At the r2SCAN+rVV10 level, the band of the Si-Cl stretch of Cl bonded to Si (mixed with the motion of the slab's own bonds; one mode per cell) at the reacting site before the step Cl* + H* → HCl(g) (at neighbouring atoms of two dimers in one row (Si-Cl and Ge-H)) on otherwise clean Si(001)-2×1 (2.4 nm² cell) (remark: not checked against measurements; this method's intensities are noisy on Si and Ge, and weak ones by twofold or more) shows an IR intensity per cell from the dynamic dipole normal to the surface of 26 km/mol.